Simulation summary

Task: estimate the HSE06, as a correction to r2SCAN result for a CdK4As2(0001) slab (R-3m, No. 166).
Answer: HSE06 electron affinity 1.75 eV and HSE06 ionization potential of the most stable surface 2.95 eV

Task: estimate the HSE06, as a correction to r2SCAN result for an AlTlSiO4(010) slab (P21/c, No. 14).
Answer: HSE06 electron affinity 2.91 eV and HSE06 depth of the valence band maximum below the vacuum level 7.73 eV

Q: What does HSE06, as a correction to r2SCAN give for the (110) surface of Sr2CaWO6 (I4/m) (remark: from the mean of two faces 0.9 eV apart; the crystal distorts in a learned potential)?
A: The HSE06 electron affinity is 1.68 eV and the HSE06 ionization potential of the most stable surface is 6.29 eV.

Task: estimate the HSE06, as a correction to r2SCAN result for a lead scandium antimonate(010) slab (Imm2, No. 44) (remark: about 0.3 eV more on a face of like energy; the crystal distorts in a learned potential).
Answer: HSE06 electron affinity 2.02 eV and HSE06 ionization potential of the most stable surface 6.01 eV

Task: estimate the HSE06, as a correction to r2SCAN result for a TiLuO3Br(001) slab (C2/m, No. 12).
Answer: HSE06 electron affinity 4.01 eV and HSE06 depth of the valence band maximum below the vacuum level 8.25 eV

Q: What does HSE06, as a correction to r2SCAN give for a ZrSrTeO6(0001) slab (P312, No. 149)?
A: The HSE06 electron affinity is 1.64 eV and the HSE06 depth of the valence band maximum below the vacuum level is 6.22 eV.

Task: estimate the HSE06, as a correction to r2SCAN result for a CoDy3O6(110) slab (Cmc21, No. 36) (remark: 4f levels left out).
Answer: HSE06 electron affinity 2.70 eV and HSE06 depth of the valence band maximum below the vacuum level 5.96 eV

Task: estimate the HSE06, as a correction to r2SCAN result for the (10-12) surface of YSc2N3 (P-3m1).
Answer: HSE06 electron affinity 2.96 eV and HSE06 ionization potential of the most stable surface 3.86 eV